First-principles data

## C32H30Mn2N2O10 (P-1)
r²SCAN+rVV10 results
electron effective mass at 2° from the b axis: 40 mₑ